First-principles data

r2SCAN+rVV10 predicts that a shorted metal-ferroelectric-metal structure of Pca2_1 Hf0.5Zr0.5O2(001) with W(110) as top and bottom electrodes (8 cation planes thick, ordered alloy, bcc W strained to fit the film, abrupt single-domain model, polarization counted from cubic fluorite, with 1/2 O removed and 1/2 F added for each outermost cation at its top interface, polarized toward the top interface) (remark: not checked against measurements) has an out-of-plane polarization in the film's middle as a share of the bulk's of 105 %.
r2SCAN+rVV10 gives a shorted metal-ferroelectric-metal structure of Pca2_1 Hf0.5Zr0.5O2(111) with Ru(0001) as top and bottom electrodes (6 cation planes thick, ordered alloy, hcp Ru strained to fit the film, abrupt single-domain model, polarization counted from cubic fluorite, with Si in place of all the outermost cations at its top interface, polarized away from the top interface) (remark: not checked against measurements; the film became distorted at an interface) an out-of-plane polarization in the film's middle as a share of the bulk's of 112 %.